DFT results

Task: estimate the r2SCAN+rVV10 result for a free-standing (110) film of 7 cation layers cut from tetragonal (P42/nmc) HfO2 (indexed on a 3.6 × 3.6 × 5.2 Å cell, bare, held to its symmetry) (remark: not checked against measurements; keeps its phase only while its symmetry is held; the k-mesh can miss a band edge).
Answer: depth of the bulk conduction band minimum below the mean vacuum level of the two faces 3.15 eV

Task: estimate the DFT-r2SCAN result for a Zn atom (bonded to 5 O; 2.75 Å from the defect) at an O vacancy holding one H (charge -1; as H on metal; the missing O was bonded to 3 Ga; nearest metals Ga at 1.8 Å, Ga at 1.9 Å, Ga at 2.3 Å, Zn at 3.1 Å and Zn at 3.2 Å) in amorphous Ga-Zn-O with Ga:Zn = 1:1 (remark: such values missed their lab check; a learned potential made the glass; metals trap two of the electrons, and in HSE06 such forms are almost never as stable as charge +1).
Answer: ⁶⁷Zn NMR quadrupolar coupling parameter C_Q 13.2 MHz and EFG asymmetry parameter η 0.57

Task: estimate the LAK on r2SCAN geometries result for an O atom (bonded to 1 In and 3 Zn at 1.95 to 2.09 Å) in amorphous In-Zn-O with In:Zn = 1:3 (quenched structure 3, no defects) (remark: such values missed their lab check; a learned potential made the glass).
Answer: ¹⁷O quadrupole coupling constant (C_Q) 1.73 MHz

Q: What does rev-vdW-DF2 give for an adlayer of NH3 on the Si-terminated (011) surface of MnP-type RhSi (lattice parameters b < a < c) (in-plane cell area 1.58 nm²) (remark: at best metastable in rev-vdW-DF2)?
A: The Φ at 5.1 adsorbates per nm² is 1.91 eV and the mean net charge per adsorbate from Bader analysis, coverage 5.1 per nm² is -0.12 e.

Q: What does DFT-PBEsol give for zinc blende Al0.75Sc0.25N doped with Si on 18.8% of cation sites, charge-compensated by cation vacancies on 6.25% of cation sites (stress-free, Al24Sc12Si9N48 SQS supercell, one configuration) (remark: not checked against measurements)?
A: The a lattice parameter is 4.435 angstrom.

Q: What does ωB97M-V//ωB97X-D3(BJ) give for the product complex of the gas-phase reaction MoF6 + Si(OH)(NH2)3 → Mo(OSi(NH2)3)F5 + HF (singlet; second reactant: a molecular model of a silanol on nitride; surface modeled: silicon nitride) (remark: not checked against measurements)?
A: The enthalpy relative to the separated reactants at 298 K is -77.0 kJ mol⁻¹.

Q: What does transition-state theory on optB88-vdW//r2SCAN+rVV10 give for acetic acid adsorbed on wurtzite CoO(0001) with 5.7 bridging OH per nm² (a model of cobalt's native oxide) (1.40 nm² cell) (remark: not checked against measurements; this method nearly closes the oxide's gap)?
A: The Arrhenius desorption activation energy of the intact molecule at 250 °C is 0.71 eV, the log10 of the rate coefficient for molecular desorption in s⁻¹ at 150 °C is 8.9, the log10 of the rate coefficient for molecular desorption in s⁻¹ at 250 °C is 10.5, the log10 of the rate coefficient for molecular desorption in s⁻¹ at 350 °C is 11.6 and the log10 of the rate coefficient for molecular desorption in s⁻¹ at 450 °C is 12.3.

Task: estimate the LAK on r2SCAN geometries result for an In atom (neighbours O at 2.09, 2.09, 2.10, 2.16 and 2.21 Å; nearest metal Zn at 3.09 Å; 4.26 Å from the defect) at an O vacancy holding one H (charge 0; as H on metal; the missing O was bonded to 2 In, 1 Ga and 1 Zn; nearest metals In at 2.0 Å, In at 2.1 Å, In at 2.5 Å, Zn at 2.6 Å and Ga at 3.2 Å) in amorphous indium gallium zinc oxide with an atomic ratio of In:Ga:Zn = 3:1:1 (remark: a learned potential made the glass; this form is never the stable one in HSE06).
Answer: s-orbital spin population in the atom's PAW sphere 0.001 electrons, spin-up minus spin-down p occupancy of the atom's PAW sphere 0.001 electrons and d contribution to the atomic spin moment inside the PAW sphere 0.000 electrons

Q: What does r2SCAN+rVV10 give for bis(ethylcyclopentadienyl)ruthenium adsorbed on a full inhibitor layer of hexafluoroacetylacetone (enol) (bound by Hhfac → C5HO2F6* + ½ H2; 2.5 per nm²) on bare Ru(0001) (1.57 nm² cell) (remark: not checked against measurements)?
A: The energy of molecular adsorption, with negative values meaning bound is -0.74 eV.

Task: estimate the r2SCAN+rVV10 result for the reaction SiH4(g) + Cl* → H* + SiH3Cl(g) (exchange with a surface group; the two bonds swap partners) at a surface Si atom on chlorine-passivated silicon (001) 2×1 surface at −3.0% strain parallel to the surface (A = 2.22 nm² per surface cell) (remark: not checked against measurements; includes a rearrangement after desorption).
Answer: E_des (product) -0.33 eV

Task: estimate the DFT-PBEsol result for a Pt atom occupying a Si lattice site in TiSi (titanium monosilicide) (Pnma, #62) (remark: not checked against measurements).
Answer: relative formation energy of Pt (most stable site = 0) under extreme Ti-rich conditions, at which a native defect forms at no energy cost 0.00 eV, relative formation energy of Pt (most stable site = 0) under extreme Si-rich conditions, at which a native defect forms at no energy cost 2.55 eV and E_f − E_f,min for Pt sites at mid-range chemical potentials 0.00 eV

Task: estimate the DFT-HSE06 result for oxygen vacancy (V_O) in amorphous indium gallium zinc oxide with In:Ga:Zn = 1:1:2 (average over 3 sites, each O site surrounded by 1 In + 2 Zn) (remark: a learned potential made the glass; not checked against measurements; the RPA puts such levels lower in energy; some of its traps are shallow in r2SCAN, and may ionise in a larger cell).
Answer: E_CBM - E(2+/0) -0.07 eV, depth of the ε(+2/0) transition level below the CBM, after any downhill hop at each charge -0.04 eV and depth of the +2/0 charge-transition level below the conduction-band minimum, same site for both charge states 0.04 eV

Task: estimate the scalar-relativistic Hartree-Fock result for a free pair of neutral tellurium atoms (head-on impact, CM-frame energies, lowest electronic state obtained) (remark: not checked against measurements).
Answer: turning-point distance for a collision energy of 1000 eV 0.748 angstrom and turning-point distance for a collision energy of 3000 eV 0.536 angstrom

Task: estimate the B2GP-PLYP-D3(BJ)//ωB97X-D3(BJ) result for the gas-phase DEA reaction RhH2Cl + e⁻ → RhHCl + H⁻ (remark: not checked against measurements; a species has a lower, rearranged form).
Answer: thermochemical threshold E_th(0 K) 2.21 eV

Q: What does transition-state theory on ωB97M-V//r2SCAN+rVV10 give for H2O adsorbed on a full inhibitor layer of acetic acid (bound by AcOH + OH* → C2H3O2* + H2O; 5.4 per nm²) on amorphous Al2O3 with 7.2 OH per nm² (1.11 nm² cell) (remark: r2SCAN+rVV10 missed its lab check on layers' densities and losses; one patch of a glass that a learned potential made; the slab has a lower form)?
A: The Arrhenius desorption activation energy of the intact molecule at 250 °C is 0.88 eV, the log10 of the rate coefficient for molecular desorption in s⁻¹ at 150 °C is 6.9, the log10 of the rate coefficient for molecular desorption in s⁻¹ at 250 °C is 8.9, the log10 of the rate coefficient for molecular desorption in s⁻¹ at 350 °C is 10.2 and the log10 of the rate coefficient for molecular desorption in s⁻¹ at 450 °C is 11.2.

Q: What does RPBE + dilute-defect thermodynamics give for Al vacancy in Al6Re (Cmcm) (site of multiplicity 8 and symmetry m..) (remark: the same calculation in r2SCAN missed its lab check on diffusion in compounds)?
A: The effective formation energy at 300 °C in the stoichiometric crystal is 1.09 eV, the apparent defect formation energy at 300 °C, 0.2 at.% excess Al is 1.25 eV and the apparent defect formation energy at 300 °C, 0.2 at.% excess Re is 0.82 eV.

Q: What does DFT-r2SCAN give for an H atom (of a hydroxyl; nearest O at 1.013 and 1.58 Å; its O has In at 2.17 Å (which has 6 O), In at 2.19 Å (6 O), In at 2.24 Å (6 O)) at interstitial H (charge +1; as a hydroxyl; nearest metals In at 2.4 Å, In at 2.6 Å, In at 2.7 Å, In at 2.7 Å and Ga at 2.9 Å) in amorphous In-Ga-O with In:Ga = 2:1 (remark: such values missed their lab check, which had only other elements; a learned potential made the glass)?
A: The C_Q(²H) is 0.166 MHz and the EFG asymmetry parameter η is 0.09.

Task: estimate the B3LYP-D4/C-PCM with no outer waters result for [TeF6]2− in water (octahedral, spin multiplicity 1).
Answer: shortest Te–F bond distance 2.115 angstrom and greatest distance from Te to a bonded F atom 2.123 angstrom

Q: What does r2SCAN+rVV10 give for the reaction Ru(tmm)(CO)3 → Ru(tmm)(CO)2* + CO* (Ru(tmm)(CO)3 = tricarbonyl(trimethylenemethane)ruthenium) at a full inhibitor layer of pyridine (bound by pyridine → C5H4N* + ½ H2; 4.7 per nm²) on clean (111) facet of Cu (A = 1.48 nm² per cell) (remark: a surface atom is drawn up, over an unknown barrier; an unconfirmed saddle)?
A: The TS bond length of the reacting Ru–C pair is 2.84 angstrom and the TS bond length of the reacting C–Cu pair is 1.86 angstrom.

Task: estimate the DFT (LDA) result for wurtzite AlN with Ca on 16.7% of the cation sites and Ti on 16.7% of the cation sites (stress-free, one quasi-random Al32Ca8Ti8N48 cell, single domain) (remark: the same calculation in r2SCAN+rVV10 missed its lab check).
Answer: piezoelectric charge constant d33 13.0 pm/V, piezoelectric charge constant d31 -5.2 pm/V, piezoelectric charge constant d15 -3.9 pm/V and clamped-film piezoelectric coefficient d33,f along c 7.58 pm/V

Q: What does r2SCAN+rVV10 give for perovskite SrSnO3 ((111) film at +2% biaxial strain, space group P21/c, pseudocubic axes a ≤ b ≤ c) (remark: this method missed its lab check; r2SCAN+rVV10 missed a lab check of how strain shifts anatase's soft mode)?
A: The a-axis soft-mode frequency is 143 cm^-1, the b-axis soft-mode frequency is 143 cm^-1, the soft-mode frequency (E ∥ c) is 138 cm^-1, the soft-mode share of the a-axis lattice permittivity is 0.15, the ratio of the soft-mode dielectric strength to the ionic permittivity along b is 0.15 and the Δε_soft/ε_ion along c is 0.27.

Task: estimate the HSE06 on r2SCAN+rVV10 geometries result for antipolar orthorhombic Hf0.5Zr0.5O2 (Pbca) with 12.5 cat.% La, 6.25 cat.% Ge and charge-compensating oxygen vacancies (3.12% of O sites) (stress-free, Hf13Zr13La4Ge2O62 SQS supercell, one configuration) (remark: not checked against measurements).
Answer: calculated energy gap (counting any defect levels) 5.28 eV

Q: What does r2SCAN-D4//ωB97X-D3(BJ) give for gaseous Mo(CH3O)(OH)Br2 (remark: the singlet is spin-contaminated, so the true gap may be twice this)?
A: The spin-state splitting (singlet minus triplet) is 40.6 kJ mol⁻¹.

Task: estimate the ωB97M-V//ωB97X-D3(BJ) result for gaseous MoOI2 (name: diiodooxomolybdenum).
Answer: ground-state multiplicity 3

Task: estimate the a collision-limit estimate on ωB97M(2)//PBE0-D3(BJ) with Lindemann falloff result for the gas-phase reaction Ru(acac)2(CO)2 → Ru(acac)2(CO) + CO (acac: acetylacetonate) (remark: not checked against measurements).
Answer: log10 of the upper limit to the rate constant in s⁻¹ at 300 °C in 100 Pa of N2 2.2

Q: What does rev-vdW-DF2 give for Co(CH3N(CH3)CH2CHN(CH3)CH3)Cl2 on Al/Co-terminated CoAl(110) (remark: some starts fell apart, so it may be short-lived)?
A: The minimum adsorbate–surface Co–Al distance is 2.40 angstrom, the shortest bond from adsorbate Co to surface Co is 2.43 angstrom, the minimum adsorbate–surface N–Al distance is 2.45 angstrom, the minimum adsorbate–surface Cl–Co distance is 2.29 angstrom, the minimum adsorbate–surface Cl–Al distance is 2.46 angstrom and the Co–N bond length in the adsorbate is 1.96 angstrom.

Task: estimate the PBE0-D3(BJ)//ωB97X-D3(BJ) result for gaseous BH2Br (name: bromoborane) (remark: not checked against measurements).
Answer: VEA 0.17 eV, adiabatic electron affinity E_ea 0.38 eV and anion VDE 0.92 eV

Task: estimate the HISS result for V_O near the Al2O3/GaN(0001) interface (depth 3.2 Å in a-Al2O3 from interface 2 with the N face (000-1) of GaN, site with 3 Al neighbours) (remark: one site in one model; the glass itself may hold the carrier; includes a wider rearrangement of the stack; not converged with the cell's size; a lower structure may be missing; the same calculation in HSE06 missed its lab check).
Answer: ε(+2/+1) − E_VBM, GaN 3.30 eV

Q: What does DFT-r2SCAN give for an In atom (bonded to 5 O; 3.61 Å from the defect) at interstitial H (charge -1; as H on metal; nearest metals In at 1.8 Å, Ga at 2.8 Å, In at 3.1 Å, In at 3.1 Å and Zn at 3.2 Å) in reduced-density amorphous InGaZnO4 (ρ = 4.75 g cm⁻³) (remark: such values missed their lab check, which had only other elements; a learned potential made the glass; usually not the lowest form at this charge)?
A: The ¹¹⁵In nuclear quadrupole coupling constant (C_Q) is 249 MHz and the EFG asymmetry parameter η is 0.62.

Task: estimate the ωB97M-V/SMD//B3LYP-D4 result for Zr-N cleavage by aqueous HF2⁻ etchant on surface-oxidized Zr nitride (surface cluster model ZrF3-NHZr(OH)3) (3 additional explicit H₂O, etchant at 1 mol L⁻¹, path starting with binding of the new group at the metal center) (remark: this method missed its lab check; includes the metal's uptake of water; the metal may hold too few waters; forms with a further bridge, which can be much lower, were left out).
Answer: Gibbs free energy change from the separated reactants to the product complex at 25 °C -308.6 kJ mol⁻¹

Q: What does PBE0-D3(BJ) give for gaseous Fe(thd)2 (thd: 2,2,6,6-tetramethyl-3,5-heptanedionato)?
A: The μ is 0.00 D, the highest occupied molecular orbital eigenvalue, ε_HOMO is -5.44 eV, the calculated HOMO/LUMO gap, ΔE_H-L is 4.30 eV, the zero-point vibrational energy (ZPVE) is 1483.1 kJ mol⁻¹, the S⦵(298 K) is 832 J/(mol K) and the harmonic ν̃ of the most intense IR band is 1566 cm^-1.

Task: estimate the ωB97X-D3(BJ) result for gaseous SiMe3(acac)⁻ (doublet, anion of: (acetylacetonato)trimethylsilane).
Answer: Hirshfeld spin population on the acetylacetonato ligand 0.96